Calculated properties

HSE06 gives Mg4Ga2AsPN8 (space group Pm, monoclinic) (remark: doubtful: it includes the strain energy of another functional's geometry) a mixing energy relative to Mg2GaPN4 and Mg2GaAsN4 in the Pmn21 structure of 5.183 meV per atom.